Calculated properties

Within DFT (LDA), orthorhombic ordered SrIn0.5Ga1.5S4 in P222 (remark: doubtful: it includes the strain energy of another functional's geometry) is found to have a ΔE_mix vs. I422 SrIn2S4 and I422 SrGa2S4 of 6.923 meV atom⁻¹.